Calculated properties

Gd3Pd3Cd2Sn [Amm2] by GGA-PBEsol => formation energy from the elements -0.8 eV per atom
Ba4Zn3CdO4S4 [Cm] by SevenNet-0+D3(BJ) (machine-learned potential) => formation energy from the elements -1.8 eV per atom
Fr2NaInF6 [Fm-3m] by r2SCAN+SOC (remark: doubtful: it includes the strain energy of another functional's geometry) => formation energy from the elements -3.0 eV per atom
PdGeBi [C2/m] by TM (remark: doubtful: it includes the strain energy of another functional's geometry) => formation energy from the elements -0.2 eV per atom
Fe4Rh5Zn [P4/mmm] by r²SCAN => formation energy from the elements -0.3 eV per atom
Sr2ZrO4 [Pbam] by r2SCAN+rVV10 => formation energy from the elements -3.5 eV per atom
Na3BaCa2Sb2Bi [Amm2] by HSE => formation energy from the elements -0.9 eV per atom
PdCoNiAuIn6 [Pm] by r²SCAN => formation energy from the elements -0.2 eV per atom
TiMoAlC [P63mc] by HSE (remark: doubtful: it includes the strain energy of another functional's geometry) => formation energy from the elements -0.6 eV per atom
K2Sc2TeSeS2 [Cm] by GGA-PBEsol => formation energy from the elements -1.6 eV per atom
Li4H16AsP3C4O12 [P1] by r2SCAN+rVV10 => formation energy from the elements -1.3 eV per atom
Sc2Ni2Se7 [Fd-3m] by LDA (remark: doubtful: it includes the strain energy of another functional's geometry) => formation energy from the elements -0.8 eV per atom
MgYAg [P-62m] by PET-OMat-S (machine-learned potential) => formation energy from the elements -0.3 eV per atom
Ga2Al3As3Sb2 [I-4m2] by GGA-PBEsol => formation energy from the elements -0.2 eV per atom
Fe4Sb4Se3S [P1] by MS-PBEl (remark: doubtful: it includes the strain energy of another functional's geometry) => formation energy from the elements -0.2 eV per atom
Fe8Co5Ni3 [P4mm] by LDA (remark: doubtful: it includes the strain energy of another functional's geometry) => formation energy from the elements 0.1 eV per atom
La2IrPd [Amm2] by optB88-vdW (remark: doubtful: it includes the strain energy of another functional's geometry) => formation energy from the elements -0.9 eV per atom
SrCa2Zn2 [I4/mmm] by MACE-MPA-0 (machine-learned potential) => formation energy from the elements -0.1 eV per atom
SnGeIn4Te8 [P2/m] by r2SCAN+rVV10 => formation energy from the elements -0.3 eV per atom
Ti4MoBi [C2/m] by r2SCAN+SOC (remark: doubtful: it includes the strain energy of another functional's geometry) => formation energy from the elements -0.1 eV per atom
RbVN2 [Fd-3m] by HSE => formation energy from the elements -0.8 eV per atom
Ta5Mo [Cmmm] by SevenNet-0 (machine-learned potential) => formation energy from the elements -0.1 eV per atom
CoRu2PtNi3 [Imm2] by r²SCAN => formation energy from the elements 0.1 eV per atom
Hf3Pd4Si4 [Immm] by rSCAN (remark: doubtful: it includes the strain energy of another functional's geometry) => formation energy from the elements -0.9 eV per atom